Simulation summary

When SnTeS4 (#12) is calculated with r²SCAN+rVV10, the conduction-band effective mass is 0.50 m_0.
When IrSe2F (#12) is calculated with r²SCAN, the conduction-band effective mass is 0.40 m_0.
We ran r²SCAN+rVV10 on (H3S)(BF4) (#2) and found that its conduction-band effective mass is 2.30 m_0.
When Tm2O2Se (#164) is calculated with r²SCAN, the conduction-band effective mass is 0.61 m_0.
When SrBiCuOSe2 (#11) is calculated with r²SCAN, the conduction-band effective mass is 0.44 m_0.
When BaZnSe2 (Pmc21) is calculated with r²SCAN+rVV10, the conduction-band effective mass is 0.33 m_0.
We ran r²SCAN on Rb3HfF7 (Cm) and found that its conduction-band effective mass is 0.61 m_0.
When ThFe4P12 (Im-3) is calculated with r²SCAN, the conduction-band effective mass is 1.50 m_0.
When Sr2BiCuO6 (#12) is calculated with r²SCAN, the conduction-band effective mass is 4.30 m_0.
When BiAuF8 (#11) is calculated with r²SCAN+rVV10, the conduction-band effective mass is 2.20 m_0.
We ran r²SCAN+rVV10 on C10H10AgBF4N4S (P21212) and found that its conduction-band effective mass is 6.20 m_0.
We ran r²SCAN on CuScSnS3 (P21/m) and found that its conduction-band effective mass is 1.10 m_0.